Q: What does HISS give for AlCuRh2 in Fm-3m?
A: The DOS near EF (about ±0.2 eV) is 0.401 states/eV per atom and the average Fermi velocity is 8.385 10⁵ m/s.

Task: estimate the r2SCAN meta-GGA result for AgPdTi2 in Fm-3m (constrained to the Sc2PdAg lattice).
Answer: DOS near EF (about ±0.2 eV) 0.930 states/eV per atom, average Fermi velocity 3.337 10⁵ m/s, near-EF spin polarization 23.78 % and highest spin moment of any atom 1.097 μ_B

Q: What does evGW@r²SCAN give for K2GeCl6 in I4/m (shear strain of +4.5% between the [100] and [001] directions)?
A: The calculated energy band gap is 5.71 eV.

Q: What does PET-OMat-S (machine-learned potential) give for Zn3Cu2Ta in P4/mmm?
A: The shear modulus (VRH average) is 51.09 GPa, the Hill Young's modulus EH is 134.8 GPa, the elastic constant C11 is 179.1 GPa, the elastic constant C12 is 96.76 GPa, the elastic constant C13 is 111.2 GPa and the elastic constant C33 is 134.1 GPa.

Task: estimate the rev-vdW-DF2 result for Nb2TaS2Se4 in P3m1.
Answer: DOS near EF (about ±0.2 eV) 0.620 states/eV per atom

Task: estimate the DFT (PBEsol) result for SnAuAg4 in C2 (remark: without LO-TO splitting).
Answer: maximum zone-center phonon frequency (no LO-TO splitting) 163 1/cm

Q: What does AK13 give for ordered In0.2Ga0.6Al0.2Sb in R3m?
A: The calculated energy band gap is 0.38 eV.

Task: estimate the DFT (PBEsol) result for BiIrZr in F-43m.
Answer: V/N 21.9 Å³ per atom

Task: estimate the AM05 result for FeLuBa2O6 in Fm-3m (remark: not the ground state).
Answer: V/N 13.2 Å³ per atom

Task: estimate the DFT (PBEsol) result for VSn3O8 in Immm.
Answer: V/N 11.6 Å³ per atom

Task: estimate the HSE06+D3(BJ) result for VWS3Se in P3m1 (+1% equibiaxial strain in (0001)).
Answer: calculated energy band gap 0.00 eV

Task: estimate the DFT (PBEsol) result for AlZn4Sc in F-43m.
Answer: DOS near EF (about ±0.2 eV) 0.487 states/eV per atom, elastic constant C11 96.94 GPa, elastic constant C12 81.80 GPa and elastic constant C44 -6.96 GPa

Q: What does GFN1-xTB (tight binding) give for zinc-blende GaN in F-43m (+3% uniaxial strain along [111])?
A: The strain energy Es is 5.912 meV/atom and the uniaxial normal stress (compression negative) is 4.828 GPa.

Task: estimate the OFR2 result for Ru5W in P-62m.
Answer: DOS near EF (about ±0.2 eV) 0.772 states/eV per atom

Q: What does HSE06 hybrid DFT give for Al3CuTi2 in R-3m (+2.25% equibiaxial strain in (11-20)) (remark: without LO-TO splitting)?
A: The maximum zone-center phonon frequency (no LO-TO splitting) is 512 1/cm.

Q: What does PET-OMat-S (machine-learned potential) give for GaNiCu3Zr in R3m?
A: The ΔEf is -0.24 eV/atom.

Q: What does rVV10 give for In6S2Se2Te5 in C2/m?
A: The V/N is 29.4 Å³ per atom.

Q: What does DFT (PBEsol) give for ZnRuMg2 in Imm2?
A: The DOS near EF (about ±0.2 eV) is 0.488 states/eV per atom, the average Fermi velocity is 4.649 10⁵ m/s, the shear modulus (VRH average) is 43.44 GPa, the Hill Young's modulus EH is 111.8 GPa, the polarization-averaged intraband plasma energy is 4.540 eV and the orientation-averaged ρλ product is 12.31 10⁻¹⁶ Ω m².

Task: estimate the DFT (PBEsol) result for Heusler AlFe2Ti.
Answer: V/N 11.9 Å³ per atom

Task: estimate the r²SCAN+D3(BJ)+SOC result for PtLiF6 in R-3 (remark: doubtful: the average over energy may be far from the value at the Fermi level itself, and can even change the other way).
Answer: DOS near EF (about ±0.2 eV) 0.704 states/eV per atom

Q: What does MACE-MPA-0 (machine-learned potential) give for HgCd2Se3 in Cc (-1.5% equibiaxial strain in (001))?
A: The V/N is 30.0 Å³ per atom.

Task: estimate the HISS result for In2Ca2SrAs4 in C2/m.
Answer: calculated energy band gap 1.19 eV

Q: What does r2SCAN meta-GGA give for Sr3PBr3 in Pm-3m?
A: The directionally averaged hole effective mass (harmonic mean) is 0.455 m₀.

Task: estimate the r²SCAN+SOC result for Mo2CGe in R3m (constrained to the V2CGe lattice).
Answer: calculated energy band gap 0.00 eV